compound, space group, theory, result, experiment
KLi₅Se₃, P3m1, r2SCAN+rVV10, V/N 19 Å3/atom, -
RhSe₃Y, Cmcm, r2SCAN, mass per unit volume 6.91 g/cm^3; energy above the lowest-energy combination of other phases 53 meV atom⁻¹; cohesive energy per atom 4.73 eV atom⁻¹; total DOS at the Fermi energy 0.01 per eV per atom, -
H₂OSi₂, Cm, the Bethe-Salpeter equation (on r2SCAN's bands), energy offset ΔE of the lowest optically bright exciton from the lowest singlet state 0.000 meV, -
mercury monoxide, F4̄3m, optB86b-vdW, heat of formation -0.2 eV atom⁻¹, HgO (Pnma): formation enthalpy -90.8 kJ/mol (298 K)
CuLi₃Si, P6̄m2, r2SCAN+rVV10, V/N 16 Å3/atom, -
delafossite AgRhO2, R-3m, HSE06, calculated direct band gap 2.46 eV, -
zinc-blende InSb, F-43m, r2SCAN, net magnetization 0.0 Bohr magnetons per atom, -
Cu₅Sb₃Sn, Imm2, LDA, mass per unit volume 8.55 g/cm^3; total DOS at the Fermi energy 0.38 per eV per atom, -